{"formula": "In3Ga2AlAs6", "sg": "Pm", "case": "substitutional Pb on the Al site, on 1 of 4 sublattice sites", "xc": "DFT-HSE06", "remark": "doubtful: it includes the strain energy of another functional's geometry", "substitution energy [eV]": 2.26}
{"formula": "Mg2HgZn2Se5", "sg": "I-4m2", "case": "(100) slab, t_film = 6.2 Å", "xc": "DFT-PBEsol", "calculated band gap [eV]": 1.41}
{"formula": "VMoSi", "case": "(10-10) film, about 12 Å thick (on the ordered crystal's own axes)", "xc": "HSE12", "work function [eV]": 4.58}
{"formula": "InAlPSb", "sg": "P3m1", "case": "(11-20) slab, t_film = 8.5 Å", "xc": "LAK", "electron affinity [eV]": 3.59}